At the r2SCAN level, an O vacancy near the interface of amorphous SiO2 on amorphous InGaZnO4 (model 2) (5.7 Å into the amorphous SiO2 from interface 2) (remark: one site in one model; one charge is only metastable; a lower state of another sort isn't counted; the same calculation in HSE06 missed its lab check) shows a +2/+1 CTL referenced to the VBM of amorphous InGaZnO₄ of 1.81 eV and a +2/0 CTL referenced to the VBM of amorphous InGaZnO₄ of 1.75 eV.